formula, space group, functional, ΔE_f [eV per atom]
Pb3Ge5Br16, "Cm, monoclinic", r2SCAN+rVV10, -0.7
Al2Nb4CN, "P-3m1, trigonal", DFT-r2SCAN, -0.7
PrFrTe2, "R-3m, rhombohedral", r2SCAN+rVV10, -1.6
PdTi3C, "Imma, orthorhombic", DFT-r2SCAN, -0.7
Rb5LiNiSi2O8, C2/c, r2SCAN+U, -2.3
MnCa3N4, "Pmn2_1, orthorhombic", DFT-r2SCAN, -0.9
Ru3MnV4, "P4/mmm, tetragonal", DFT-r2SCAN, -0.3
Bi2W3O16Te2, "C2/c, monoclinic", DFT-r2SCAN, -1.8
CsHg4I, F-43m, DFT-r2SCAN, -0.5
PaAgSiO5, "C2/c, monoclinic", DFT-r2SCAN, -2.8
TaCr3Ag2S8, "P222_1, orthorhombic", DFT-r2SCAN, -0.9
Au2Pt4Pd3, "P3m1, trigonal", DFT-r2SCAN, 0.0
Rh3Ni2V3, "Pmmm, orthorhombic", DFT-r2SCAN, -0.3
InZnCuY, "F-43m, cubic", DFT-r2SCAN, -0.4
Li2UCl6, P-31m, r2SCAN+U, -2.1
AlCrMn2, "Fm-3m, cubic", DFT-r2SCAN, -0.2
Cu4Th3P4O2, "I4/mmm, tetragonal", DFT-r2SCAN, -1.6
CuRh2Sc4, "R-3m, rhombohedral", DFT-r2SCAN, -0.7
U2HfS6, C2/m, r2SCAN+rVV10, -1.7
Pt2BaAs2, "I4/mmm, tetragonal", DFT-r2SCAN, -0.8
CuRu2MgY4, "R-3m, rhombohedral", DFT-r2SCAN, -0.2
Pa2N3F, "C2/m, monoclinic", DFT-r2SCAN, -2.5
Sr2As2O7, "C2/m, monoclinic", DFT-r2SCAN, -2.2
Ta7V6, R-3m, DFT-r2SCAN, -0.1